DFT results

[optB88-vdW] orthorhombic Sr-Al-Ga compound SrAl4Ga2 (#25) (remark: doubtful: it includes the strain energy of another functional's geometry): energy of mixing from SrGa6 and SrAl6 in the P4/mmm structure = -24.54 meV/atom